the L10 MnPt (101) surface (8.9 Å thick layer) was studied in DFT (LDA) (remark: not the ground state; doubtful: it includes the strain energy of another functional's geometry), where its specific surface energy equals 1.85 J/m2.